{"compound": "the reaction Al(Me-amd)Cl2* → AlCl2* + Me-amd* on Al-terminated NiAl(100)", "system": "Me-amd: N,N'-dimethylacetamidinate", "method": "rev-vdW-DF2", "Al-N distance in the transition state (breaking bond) [Å]": 2.76, "magnitude of the transition state's imaginary frequency (rigid slab) [cm-1]": 87, "net Bader charge on the adsorbate in the transition state [e]": -1.75, "zero-point correction to the forward barrier [eV]": 0.01}
{"compound": "reaction Al(N(CH3)2)2(EtCp)* → Al(N(CH3)2)(EtCp)* + N(CH3)2* on Al-terminated Ni2Al3(10-11)", "method": "rev-vdW-DF2", "remark": "the barrier may be far too high, as the path may not begin at the reactant's lowest pose", "Al-N distance in the transition state (breaking bond) [Å]": 2.97, "magnitude of the transition state's imaginary frequency (rigid slab) [cm-1]": 157, "net Bader charge on the adsorbate in the transition state [e]": -2.58, "zero-point correction to the forward barrier [eV]": -0.06}